According to DFT-r2SCAN, Mn2AlCr3Se8 (R-3m, no. 166) has a rigidity modulus of 31 GPa and an E-modulus of 81 GPa.
According to r2SCAN+U+rVV10, InCr(BO3)2 (R-3, no. 148) has a rigidity modulus of 98 GPa and an E-modulus of 252 GPa.
At the DFT-r2SCAN level, LaCuSe2 (P21/c) shows a rigidity modulus of 33 GPa and an E-modulus of 85 GPa.
According to r2SCAN+U, iron(III) selenate (P2_1/c, no. 14) has a rigidity modulus of 35 GPa and an E-modulus of 87 GPa.
According to r2SCAN+U, haydeeite (Cu3Mg(OH)6Cl2) has a rigidity modulus of 28 GPa and an E-modulus of 70 GPa.
At the r2SCAN+U level, ScCr2SbO8 (Cm) shows a rigidity modulus of 56 GPa and an E-modulus of 150 GPa.
According to r2SCAN+rVV10, kesterite Ag2ZnSnTe4 has a rigidity modulus of 15 GPa and an E-modulus of 41 GPa.
At the DFT-r2SCAN level, Zr2Be2Tl (Cmmm, no. 65) shows a rigidity modulus of 69 GPa and an E-modulus of 169 GPa.
At the r2SCAN+rVV10 level, Gd4O4Se3 (Amm2, no. 38) shows a rigidity modulus of 33 GPa and an E-modulus of 89 GPa.
According to DFT-r2SCAN, CaRuRhSi2 (I-4m2, no. 119) has a rigidity modulus of 78.7 GPa and an E-modulus of 196 GPa.
According to r2SCAN+U, CaMnSnO4 (Imma, no. 74) has a rigidity modulus of 53 GPa and an E-modulus of 139 GPa.
According to DFT-r2SCAN, Ca4CdSe5 (R3m) has a rigidity modulus of 7 GPa and an E-modulus of 18 GPa.
According to r2SCAN+rVV10, 2H-tungsten diselenide has a rigidity modulus of 38 GPa and an E-modulus of 92 GPa. In the lab, WSe2 (P63/mmc) shows a Young's modulus of 258.6 GPa (monolayer).
At the DFT-r2SCAN level, Nb4SiC3 MAX phase shows a rigidity modulus of 135 GPa and an E-modulus of 345 GPa.
At the r2SCAN+U level, Li2FeW2O8 (P-1, no. 2) shows a rigidity modulus of 56 GPa and an E-modulus of 143 GPa.
According to DFT-r2SCAN, Ti5Au2C3 (R-3m, no. 166) has a rigidity modulus of 78 GPa and an E-modulus of 206 GPa.
At the DFT-r2SCAN level, MgZr6Sn (P-6m2, no. 187) shows a rigidity modulus of 47 GPa and an E-modulus of 122 GPa.
According to r2SCAN+rVV10, Na10SrSn12 (I-43m) has a rigidity modulus of 12 GPa and an E-modulus of 32 GPa.
According to DFT-r2SCAN, Tb2SeS (R-3m, no. 166) has a rigidity modulus of 43 GPa and an E-modulus of 113 GPa.
According to DFT-r2SCAN, NdCoAl4 (Pmma, no. 51) has a rigidity modulus of 71 GPa and an E-modulus of 172 GPa.
According to DFT-r2SCAN, Li2EuGeSe4 (I-42m, no. 121) has a rigidity modulus of 21 GPa and an E-modulus of 54 GPa.
According to DFT-r2SCAN, tetragonal strontium nickel molybdate has a rigidity modulus of 61 GPa and an E-modulus of 162 GPa.
According to r2SCAN+rVV10, AgInGeS4 (I-4, no. 82) has a rigidity modulus of 20 GPa and an E-modulus of 50 GPa.
According to DFT-r2SCAN, La2Ni5B4 (C2/m, no. 12) has a rigidity modulus of 69 GPa and an E-modulus of 180 GPa.